Compound & Space group & Case & Method & Formation energy per atom [eV/atom] & experiment \\
\hline
Ba$_4$NaB$_3$N$_6$ & Im$\bar{3}$m & - & r²SCAN & -1.18 & - \\
Al$_{13}$Hf$_2$Mg$_2$Sc$_3$ & P4/mmm & - & r²SCAN & -0.41 & - \\
beta-VO$_5$P & - & - & r2SCAN+rVV10 & -2.47 & VO5P (phase not stated): formation enthalpy -1658.5 kJ/mol (298 K) \\
Cs2PdBr4F2 & I4/mmm & - & r2SCAN+rVV10 & -1.53 & - \\
SnNa$_2$Cl$_6$ & R3 & - & r2SCAN+rVV10 & -1.65 & - \\
La$_3$Te$_2$Br$_2$ & R$\bar{3}$m & - & vdW-DF3-opt2 & -1.68 & - \\
Ba$_4$NTe$_2$Cl & P4mm & - & r2SCAN+rVV10 & -1.76 & - \\
SnPbSrF$_6$ & Aem2 & - & r2SCAN+rVV10 & -3.11 & - \\
NiLaSi$_2$ & Cmcm & - & r²SCAN & -0.83 & - \\
CuCaAs & P4/nmm & - & r²SCAN & -0.85 & - \\
ZrI & R$\bar{3}$m & - & optB86b-vdW & -0.65 & - \\
γ-CuBr & F$\bar{4}$3m & - & r2SCAN+D4 & -0.30 & formation enthalpy -104.6 kJ/mol (sphalerite) \\
ThY$_3$P$_4$ & Cmmm & - & r²SCAN & -1.85 & - \\
Ga$_5$BeTe$_6$ & Cm & - & r²SCAN & -0.37 & - \\
BaAsS3 & C2/m & - & r2SCAN+rVV10 & -1.11 & - \\
AlCu$_4$Y & Cmmm & - & r²SCAN & -0.33 & - \\
IrLiB & Fddd & - & GGA-PBE & -0.52 & - \\
HfGe$_2$N$_4$ & P$\bar{3}$m1 & - & r2SCAN+rVV10 & -0.73 & - \\
TiNb3S6 & P6322 & - & r²SCAN & -1.47 & - \\
Ga$_4$Mn & Im$\bar{3}$m & no spin & r²SCAN & -0.08 & - \\
PtPd$_4$SbP & P4/mmm & - & r²SCAN & -0.44 & - \\
HgSb$_2$S$_4$ & C2/m & - & r2SCAN+rVV10 & -0.27 & - \\
ScCaBa$_2$Si$_2$ & P$\bar{4}$m2 & - & GGA-PBE & -0.40 & - \\
Pb$_2$BaO$_5$ & C2/c & - & r2SCAN+rVV10 & -1.55 & - \\